DFT results

compound & symmetry & system & theory & remark & result \\
\hline
WS2 & - & sheet & DFT (PBE) & - & computed largest energy gap near the Fermi level 1.955 eV; computed energy of the lowest unoccupied state relative to the highest occupied state 1.955 eV \\
Al₅PAs₃Sb & Imm2 & neutral arsenic vacancy (V(As)) (site 2 of 3), simulation box of 30 atoms & HSE06 hybrid DFT & doubtful: the moment doesn't fit the electron count, so bands are partly filled on this k-mesh & computed largest energy gap near the Fermi level 0.551 eV; computed energy of the lowest unoccupied state relative to the highest occupied state 0.000 eV; net spin magnetisation per cell 0.500 μB; max. atomic spin moment ms 0.029 μB \\